Compound & System & Functional & Remark & Incorporation energy ΔE (exothermic negative) [eV] \\
\hline
clean silicon (001) 2×1 surface under an equibiaxial in-plane strain of −3.0% & reaction Pb (adatom) + Si (top layer) → Pb (top layer) + Si (adatom) (incorporation of an adatom), periodic surface cell, 2.22 nm² & RPBE//r2SCAN+rVV10 & not checked against measurements & 0.47 \\
InAs(110) surface without adsorbates & reaction Sb (adatom) + As (top layer) → Sb (top layer) + As (adatom) (incorporation of an adatom), periodic surface cell, 1.57 nm² & RPBE//r2SCAN+rVV10 & not checked against measurements & 0.32 \\